1. SiH2I2* dissociation to SiHI2* and H* on the Co/Si-terminated CoSi(100) surface at a preadsorbed Cl coverage of 8.5 nm⁻², simulation cell of 1.17 nm² in the surface plane: harmonic transition-state theory on rev-vdW-DF2 (remark: this method missed its lab check on clean surfaces' barriers; the surface itself rearranges; it may split as it lands; the layer rearranges into a higher form than its reference, and a lower one may exist) log₁₀ of the forward rate constant kf (s⁻¹) at 200 °C -5.2, log₁₀ of the forward rate constant kf (s⁻¹) at 300 °C -2.1, log₁₀ of the forward rate constant kf (s⁻¹) at 400 °C 0.1
2. the aqueous equilibrium [Cr(C4H5O6)(H2O)4]²⁺ ⇌ [Cr(C4H4O6)(H2O)4]⁺ + H⁺, ligand, in any protonation state: L-tartrate: PBE0-D3(BJ)/SMD//B3LYP-D4 with no outer waters and a literature proton hydration energy (remark: the same calculation in ωB97M-V/SMD missed its lab check; the method's mean absolute error on like measurements is 4.1 log units) pKa value at 25 °C -7.0